{"formula": "appearance of F⁺ from gaseous TiF₃Cl under electron impact (co-products: TiF₂Cl + 2 e⁻)", "xc": "B2GP-PLYP-D3(BJ)//ωB97X-D3(BJ)", "remark": "not checked against measurements", "thermochemical threshold at 0 K [eV]": 22.98}